At the AM05 level, an Ir_Mg^{×} center in MgFeIr2 [#225] (vs. pure elements, 32 atoms/cell) (remark: doubtful: it includes the strain energy of another functional's geometry) shows a formation enthalpy of 1.4 eV. At the DFT (PBEsol) level, a Na_Sr center in SrPt4Ga2Al [#166] (1/4 substitution) shows a near-Fermi-level density of states (DOS, window half-width ≈ 0.4 eV) of 0.365 states/eV per atom. At the r2SCAN meta-GGA level, a Li_i^{×} center in elpasolite Rb2NaInF6 (30-atom host supercell) shows a maximum host-atom displacement Δr_max of 0.900 Å. At the OFR2 level, La3Rh9P2 [#164] shows a near-Fermi-level density of states (DOS, window half-width ≈ 0.4 eV) of 0.620 states/eV per atom. At the HSEsol level, ordered Cd0.2Zn0.8S(100) [#44] (5.8 Å thick) (remark: doubtful: it includes the strain energy of another functional's geometry) shows a surface energy per unit area of 0.5 J m-2. According to PET-OMat-S (machine-learned potential), In2Al2NAs3 [Pmm2] has an average volume per atom of 22 Å^3/atom. At the LAK level, Ti6GaSi [P-6m2] shows a near-Fermi-level density of states (DOS, window half-width ≈ 0.4 eV) of 0.788 states/eV per atom. At the r2SCAN meta-GGA level, the (10-10) surface of Zr6CO2 [P-31m] (4.9 Å film) shows a work function φ of 3.1 eV.